First-principles data

formula; symmetry; case; theory; remark; result
Hg2MgTe3; Cmc21; -; r2SCAN+rVV10 and r2SCAN; -; "largest shear thickness coupling k2 1.0 %; largest clamped film e31f 0.18 C/m²; largest harvesting figure 0.26 GPa"
Bi2Sb2Te3Se3; R3m; -; r2SCAN+rVV10; -; "mean phonon frequency (Bi) 72 cm-1; mean phonon frequency (Sb) 94 cm-1; mean phonon frequency (Te) 96 cm-1; mean phonon frequency (Se) 114 cm-1"
ordered Mg0.5Cd0.5Te0.5Se0.5; R3m; -; r2SCAN and r2SCAN+rVV10; signs depend on the cell's orientation; "ions' part of the Pockels coefficient (r33) -0.41 pm/V; ions' part of the Pockels coefficient (r22) -0.37 pm/V; ions' part of the Pockels coefficient (r13) -0.43 pm/V; ions' part of the Pockels coefficient (r51) -0.25 pm/V"
Nb2Se9; P-1; -; r2SCAN; -; "Frohlich mass (hole) 3.0 m_e; Frohlich mass (electron) 1.5 m_e"
Co2GeS4; Fd-3m; -; r2SCAN; -; "rms displacement along one axis at 298 K (Co) 0.080 Å; rms displacement along one axis at 298 K (Ge) 0.086 Å; rms displacement along one axis at 298 K (S) 0.089 Å"
CsNaO3Ti; Cmcm; at 300 K; r2SCAN; -; "median free path (heat carriers) 13 nm; median speed (heat carriers) 2.7 km/s; median lifetime (heat carriers) 6.6 ps"
CrSe6V3; P-1; -; r2SCAN; without LO-TO splitting; top optical phonon 277 cm-1
PtTe; R-3m; at 600 K; r2SCAN+rVV10; -; "median speed (heat carriers along the worst direction) 0.85 km/s; median lifetime (heat carriers along the worst direction) 44 ps"
CuGe2P3; Imm2; -; r2SCAN; -; "mean phonon frequency (Cu) 160 cm-1; mean phonon frequency (Ge) 191 cm-1; mean phonon frequency (P) 312 cm-1"
ScGaTeO6; P-31c; at 600 K; r2SCAN; -; "lattice thermal conductivity within one 100 nm grain (a) 4.3 W/(m K); lattice thermal conductivity within one 100 nm grain (b) 4.3 W/(m K); lattice thermal conductivity within one 100 nm grain (c) 3.5 W/(m K)"
CdTe; -; -; r2SCAN+rVV10; -; "mean phonon frequency (Cd) 95 cm-1; mean phonon frequency (Te) 107 cm-1"
MnO13Te6; R-3; -; r2SCAN+U; -; isochoric specific heat at 298 K 0.385 J/(g K)